compound, symmetry, system, method, average volume per atom [A^3/atom]
YNi2Ga, "P6_3/mmc, hexagonal", -1.5% (0001) biaxial strain, DFT (r2SCAN), 16.0
AlTiPt6, "P4/mmm, tetragonal", -, DFT (r2SCAN), 14.9
ScTiFe2C, "P4/mmm, tetragonal", -, DFT (LDA), 11.7
Ni3Au2Zn3, P-4m2, -, DFT (PBEsol), 13.0